Within r²SCAN with half a core hole, an O atom (neighbours Ga at 1.81 Å (which has 4 O), Zn at 2.01 Å (4 O), In at 2.08 Å (5 O)) in low-density a-InGaZnO4 (ρ = 5.24 g/cm³) (quenched structure 8, no defects, broadening of 1 eV, energy axis shifted so the ZnO peak matches experiment) (remark: such values missed their lab check; a learned potential made the glass) is found to have an O K-edge NEXAFS peak position (5th of 5) of 545.4 eV.

Within r²SCAN with half a core hole, an O atom (neighbours Ga at 1.81 Å (which has 4 O), In at 2.09 Å (6 O), In at 2.13 Å (5 O)) in amorphous In-Ga oxide (In:Ga = 3:1) (defect-free, quenched sample 6, 1 eV broadening, energy scale calibrated to ZnO's measured peak) (remark: such values missed their lab check; a learned potential made the glass) is found to have an O K-edge NEXAFS peak position (5th of 5) of 547.0 eV.

An O atom (neighbours Ga at 1.91 Å (which has 5 O), In at 2.07 Å (5 O), In at 2.15 Å (6 O)) in amorphous 3:1:1 indium-gallium-zinc oxide (quenched structure 5, no defects, broadening of 1 eV, energy axis shifted so the ZnO peak matches experiment) was studied in r²SCAN with a full core hole (remark: such values missed their lab check; a learned potential made the glass), where its O K-edge NEXAFS peak position (5th of 5) equals 543.1 eV.

Within LAK with a full core hole on r²SCAN geometries, an O atom (neighbours Ga at 1.82 Å (which has 4 O), In at 2.21 Å (7 O), In at 2.22 Å (5 O); 2.97 Å from the defect) at an O vacancy (charge 0; the missing O was bonded to 1 In and 2 Ga; nearest metals In at 1.7 Å, Ga at 1.8 Å, Ga at 2.8 Å, Ga at 3.1 Å and In at 3.3 Å) in amorphous indium gallium oxide with an atomic In:Ga ratio of 1:2 (1 eV smearing, energy calibration from the experimental ZnO peak position) (remark: such values missed their lab check; a learned potential made the glass; includes a lasting rearrangement of the glass) is found to have an O K-edge NEXAFS peak position (5th of 6) of 543.5 eV and an O K-edge NEXAFS peak position (6th of 6) of 545.5 eV.

An O atom (neighbours Zn at 1.91 Å (which has 4 O), Zn at 1.93 Å (4 O), Zn at 1.95 Å (4 O)) in amorphous gallium zinc oxide with an atomic Ga:Zn ratio of 1:5 (quenched structure 7, no defects, broadening of 1 eV, energy axis shifted so the ZnO peak matches experiment) was studied in LAK with a full core hole on r²SCAN geometries (remark: such values missed their lab check; a learned potential made the glass), where its O K-edge NEXAFS peak position (5th of 5) equals 545.3 eV.

An O atom (neighbours Ga at 1.91 Å (which has 5 O), Ga at 1.93 Å (5 O), Ga at 1.94 Å (5 O)) in non-crystalline Ga2O3 (quenched structure 5, no defects, broadening of 1 eV, energy axis shifted so the ZnO peak matches experiment) was studied in r²SCAN with a full core hole (remark: such values missed their lab check; a learned potential made the glass), where its O K-edge NEXAFS peak position (5th of 5) equals 547.1 eV.